Simulation summary

crystal & case & functional & result \\
\hline
diamond (C) & pair made of magnesium at a substitutional site and germanium at a substitutional site, charge +1, spin 1/2, about Cs symmetry, nucleus: C with 3 C at 1.51 to 1.53 Å and 1 Ge at 1.85 Å, 4.26 Å from the atom with the most spin & PBEsol on HSE06 geometries & isotropic ¹³C hyperfine coupling a 14.0 MHz; axial ¹³C hyperfine coupling b (A∥ = a + 2b) 10.1 MHz; net spin on the atom (in its Voronoi cell) 0.081 electrons \\
4H-SiC & pair made of silicon-site magnesium and silicon-site magnesium, 4H polytype, charge +1, spin 5/2, on the hexagonal site of Si and the quasi-cubic site of Si, about Cs symmetry, nucleus: C with 3 Si at 1.84 to 1.85 Å and 1 Mg at 2.11 Å, 3.26 Å from the atom with the most spin & DFT-HSE06 & isotropic ¹³C hyperfine coupling a 7.75 MHz; axial ¹³C hyperfine coupling b (A∥ = a + 2b) 5.80 MHz; net spin on the atom (in its Voronoi cell) 0.320 electrons; net s spin on the atom (in its PAW sphere) 0.011 electrons; net p spin on the atom (in its PAW sphere) 0.177 electrons \\